Compound	System	Theory	Remark	Result
TiCo2Ga on GaN(000-1)	-	r2SCAN with HSE06 band edges	this method failed its lab check	n-type Schottky barrier height 1.00 eV; p-type Schottky barrier height 2.16 eV
TaNi2Ga/diamond (111) interface	-	r2SCAN with HSE06 band edges	this method failed its lab check	n-type Schottky barrier height 4.17 eV; p-type Schottky barrier height 1.12 eV
VB/ZnO (10-10) interface	-	r2SCAN with HSE06 band edges	this method failed its lab check	n-type Schottky barrier height -0.20 eV; p-type Schottky barrier height 2.70 eV
Sn in place of Si at the interface of CoSi2(110) on Si(110)	1.59×10¹⁴ per cm²	r²SCAN	an idealized interface; this method failed its lab check	electron SBH 0.29 eV; Schottky barrier height for holes 0.49 eV
PdCu3/GaN (000-1) interface	-	r2SCAN with HSE06 band edges	this method failed its lab check	n-type Schottky barrier height 1.65 eV; p-type Schottky barrier height 1.50 eV
In (101)/baddeleyite-structured HfO2 (−111) interface	-	r2SCAN+rVV10 with HSE06 band edges	-	n-type Schottky barrier height 1.56 eV
CoGe (100)/MgWO4 (110) interface	-	r2SCAN+rVV10 with HSE06 band edges	this method failed a lab check: a barrier's change between two metals on one substrate	n-type Schottky barrier height 0.98 eV; p-type Schottky barrier height 3.83 eV
P63/mmc Cd(0001) on P63mc CdSe(0001)A	-	r2SCAN+rVV10 with HSE06 band edges	this method failed a lab check: a barrier's change between two metals on one substrate	n-type Schottky barrier height 0.23 eV; p-type Schottky barrier height 1.23 eV